First-principles data

crystal, symmetry, method, ρ_calc [g/cm3], ΔE vs. competing phases [meV atom⁻¹], cohesive energy (E_coh) [eV atom⁻¹]
CsCuTe2SeS, P212121, DFT-r2SCAN, 4.72, 48, 2.91